DFT results

formula & system & theory & remark & initial-state O 1s binding-energy shift (relative to its element's mean in the defect-free film) [eV] & initial-state O 1s binding-energy shift (relative to the same atom without the defect) [eV] \\
\hline
amorphous InGaZnO4 of low density (5.53 g/cm³) & O atom (bonded to 1 In and 2 Ga; 2.66 Å from the defect) at interstitial H (charge -1; as H on metal; nearest metals In at 1.7 Å, Ga at 2.9 Å, In at 2.9 Å, Ga at 3.4 Å and Ga at 3.5 Å) & r2SCAN & not checked against measurements; a learned potential made the glass; usually not the lowest form at this charge; includes a lasting rearrangement of the glass; without the cell's charged background, about 0.2 eV higher per unit of positive charge; with the core hole its sign may differ & 0.42 & -0.05 \\